Mo2Ni5Ir2 in P-1 by r2SCAN -> electronic density of states at the Fermi level N(EF) 0.85 per eV per atom